According to PBEsol, Cd1 Se1 Sn1 (Cmme) has an average DOS within approximately ±0.4 eV of the Fermi level of 0.226 states/eV per atom. According to LDA, Co2 Ga2 Sc1 (I4/mmm) has an average DOS within approximately ±0.4 eV of the Fermi level of 0.823 states/eV per atom. At the HSE06 level, Ba1 Ir1 S2 (Cmcm) shows an average DOS within approximately ±0.4 eV of the Fermi level of 0.332 states/eV per atom. At the r²SCAN+rVV10 level, ordered Ta₀.₅Nb₀.₅S₂ (R3m) (m/n superlattice, m = 1, n = 1) shows an average DOS within approximately ±0.4 eV of the Fermi level of 0.542 states/eV per atom. At the HSE12s level, ordered InSe₀.₅S₀.₅ (P4/mmm) (m/n superlattice, m = 3, n = 3) shows an average DOS within approximately ±0.4 eV of the Fermi level of 0.401 states/eV per atom. At the HSEsol level, Co2 Ge1 Si1 Ti2 (Pmc2₁) (m/n superlattice, m = 4, n = 4) shows an average DOS within approximately ±0.4 eV of the Fermi level of 0.458 states/eV per atom. At the PBEsol+SOC level, L12 TmAl₃ shows an average DOS within approximately ±0.4 eV of the Fermi level of 1.778 states/eV per atom, a max. atomic spin moment ms of 1.156 Bohr magnetons and a max. abs. orbital moment on a single atom of 2.034 Bohr magnetons. At the r²SCAN+rVV10 level, Ni2 Si2 Y1 (P4/nmm) shows an average DOS within approximately ±0.4 eV of the Fermi level of 0.486 states/eV per atom.